Computed values

DFT (r2SCAN) gives ZnLaNi2As2 (P-3m1) (on the lattice of MgLaNi2As2) an intrinsic resistivity at 300 K of 87.9 micro-ohm cm. DFT (r2SCAN) predicts that Ba2ScO3 (Immm) (uniaxial strain ε = +0.75% along [001]) has a volume of 18.5 Å³/atom.